{"formula": "α-Al₂O₃", "sg": "R3̄c, #167", "case": "fluorine-for-oxygen substitution adjacent to a calcium-for-aluminum substitution, charge +2, spin 1, about C1 symmetry, nucleus: Ca with 1 F at 2.10 Å and 5 O at 2.14 to 2.28 Å, part of the defect, 4.06 Å from the atom with the most spin", "xc": "DD-PBE0 on HSE06 geometries", "remark": "the isotropic part lacks core polarization", "⁴³Ca Fermi contact coupling [MHz]": -12.9, "anisotropic ⁴³Ca hyperfine constant b (A∥ = a + 2b) [MHz]": 1.60}
{"formula": "beta-Ga2O3", "sg": "C2/m", "case": "Ca on Ga's site next to In on Ga's site, charge +1, spin 1, on the Ga site with 6 O at a mean 2.00 Å and the Ga site with 6 O at a mean 2.00 Å, about C1 symmetry, nucleus: Ca with 6 O at 2.13 to 2.32 Å, part of the defect, 2.32 Å from the atom with the most spin", "xc": "PBEsol on HSE06 geometries", "remark": "the isotropic part lacks core polarization", "⁴³Ca Fermi contact coupling [MHz]": 2.12, "anisotropic ⁴³Ca hyperfine constant b (A∥ = a + 2b) [MHz]": -0.17}